Calculated properties

r2SCAN gives YThPd6 [P4/mmm] a nearest neighbours (Pd–Pd) of 2.92 Å, a nearest neighbours (Y–Pd) of 2.92 Å and a nearest neighbours (Th–Pd) of 2.93 Å.